L10 silver antimony telluride by LAK => calculated band gap Eg 0.00 eV [experimental value: AgSbTe2 (rocksalt, Fm-3m): band gap 0.01 eV]